bare monoclinic HfO2(001), etch step SF6(g) → 2 F (each on 2 Hf) + SF4 (on 1 O), with the surface's O-Hf formed, and Hf-O parted (SF6 breaking its S-F bond), 1.06 nm² cell; r2SCAN+rVV10 (remark: the surface is metastable, as it has a lower form); Bader charge on the reacting Hf atom in the transition state 2.74 e; Bader charge on the reacting O atom in the transition state -1.02 e; Bader charge on the reacting S atom in the transition state 3.52 e; Bader charge on the reacting F atom in the transition state -0.72 e